Simulation summary

PBEsol ΔSCF on r2SCAN geometries run on monoclinic HfO₂ (P2₁/c), C(O)–Lu(Hf) center, charge +3, on the O site with 3 Hf at 2.04 to 2.14 Å, atom: Lu with 6 O at 2.11 to 2.29 Å, part of the defect (remark: such values missed their lab check, which had only other elements) finished: Lu 4d BE shift referenced to the lutetium-on-hafnium defect with charge -1 = 1.06 eV